## Cu3Sn(100) slab (No. 139), 7.7 Å thick
PBEsol results
workfunction: 4.58 eV

## TiGe, (001) film, about 9 Å thick, with Zr for the outermost Ti
WC results
workfunction: 3.33 eV

## ordered W0.75Mo0.25C(11-20) slab (No. 187), 5.8 Å thick
r2SCAN results
workfunction: 4.61 eV

## Sc3SbSe2 (C2/c), (010) surface, 17.6 Å film
vdW-DF3-opt1 results
workfunction: 3.93 eV